Simulation summary

Crystal  Symmetry  Case  Functional  Remark  Electron affinity (EA) [eV]
Na4MgTe2Cl2  I4/mmm  (100) surface, 5.9 Å film  LDA  -  3.08
WMoS2Se2  Pm  sheet, 1 layer  r2SCAN+rVV10  doubtful  4.40